First-principles data

crystal, space group, case, method, remark, result
UCuSn, P63/mmc, -, rVV10, doubtful: it includes the strain energy of another functional's geometry, formation energy from the elements -0.03 eV atom⁻¹
Ni2Cr2WMo, "Pmma, #51", "m/n superlattice, m = 2, n = 2", r2SCAN-L, -, density of states N(E) averaged over approximately EF ± 0.4 eV 1.149 states/eV per atom
Sb2S2Te, -, "two-dimensional structure, parallel-stacked bilayer, S on top of Te", rev-vdW-DF2, -, E_vac − E_CBM 5.09 eV
SnCs2GeI6, "Fm-3m, #225", "m/n superlattice, m = 1, n = 1", DFT (PBEsol), -, volumetric mass density 4.712 g/cm³; average distance from each atom to its closest neighbor 3.200 Å; lattice parameter a 11.98 Å; average distance between Ge and its 3 nearest neighbours 2.924 Å; average distance between Sn and its 3 nearest neighbours 3.064 Å
WTi, "Pm-3m, #221", -, PBEsol+DMFT, -, maximum long-time d-shell magnetic moment in the paramagnetic phase 0.173 Bohr magnetons; largest instantaneous d-shell moment m_inst 1.601 Bohr magnetons; quasiparticle mass enhancement 1/Z 1.081
BiK2SbS2Te2, "P21/m, #11", "m/n superlattice, m = 2, n = 2", MACE-MPA-0 (machine-learned potential), -, "Hill-averaged shear modulus GH 13.87 GPa; modulus of elasticity (Hill average) 34.62 GPa; ν (Hill average) 0.248; speed of sound (longitudinal, polycrystalline) 2.969 km/s; S-wave velocity of the polycrystalline material 1.719 km/s; θD from elastic constants 178.6 K"
cubic lanthanum aluminate, -, -, DFT-LDA, -, conduction-band effective mass 0.52 m0
ErGdB3C2, "Pmmm, #47", "m/n superlattice, m = 2, n = 2", DFT (PBEsol), -, volumetric mass density 7.633 g/cm³; average distance from each atom to its closest neighbor 1.768 Å; lattice parameter a 3.355 Å; b lattice parameter 3.626 Å; c lattice constant 13.63 Å; average distance between Gd and its 10 nearest neighbours 2.631 Å